{"formula": "ordered Hf0.5Zr0.5O2", "sg": "Pc", "case": "Ti at the Hf position paired with Y at the Zr position, polar orthorhombic phase, Hf and Zr in alternate (001) planes, charge 0, spin 1/2, about C1 symmetry, nucleus: Zr with 7 O at 1.98 to 2.29 Å, 3.15 Å from the atom with the most spin", "xc": "hybrid DFT (HSE06)", "remark": "hardly checked against measurements for such a metal; a lower, rearranged state exists; the isotropic part is numerically unsure by about 3 MHz; the isotropic part lacks core polarization", "isotropic ⁹¹Zr hyperfine coupling a [MHz]": 3.77}
{"formula": "monoclinic ZrO2", "sg": "P21/c", "case": "Nb on Zr's site next to a vacancy of O, charge 0, spin 1/2, on the O site with 4 Zr at a mean 2.21 Å, about C1 symmetry, nucleus: Zr with 7 O at 2.05 to 2.27 Å, 3.57 Å from the atom with the most spin", "xc": "hybrid DFT (HSE06)", "remark": "hardly checked against measurements for such a metal; the isotropic part is numerically unsure by about 3 MHz; the isotropic part lacks core polarization", "isotropic ⁹¹Zr hyperfine coupling a [MHz]": -5.15}